Calculated properties

a free-standing (112) film of 8 cation layers cut from tetragonal (P42/nmc) Hf0.5Zr0.5O2, indexed on a 3.6 × 3.6 × 5.2 Å cell, Hf and Zr in alternate planes, with 1 × (O replaced by 2 Cl) on each face per 37 Å² cell
functional: one-shot HSE06 on r2SCAN+rVV10 orbitals and geometries
remark: this method missed its lab check; it may have no barrier to the lower form; only metastable; the k-mesh can miss a band edge
ionisation energy (from the bulk band edge, face with the higher vacuum level): 10.02 eV
ionisation energy (from the bulk band edge, face with the lower vacuum level): 9.91 eV

vacuum-separated ZrO2 (-111) slab containing 6 cation layers and constructed from the monoclinic structure (space group P21/c), bare, doped with 1 N for O and 1 F for O per 44 Å² cell, dopants in the second cation layer
functional: one-shot HSE06 on r2SCAN+rVV10 orbitals and geometries
remark: not checked against measurements; the k-mesh can miss a band edge
ionisation energy (face near the dopants): 7.68 eV
ionisation energy (far face): 7.60 eV
electron affinity (face near the dopants): 2.59 eV
electron affinity (far face): 2.50 eV
calculated band gap (counting any surface states): 5.1 eV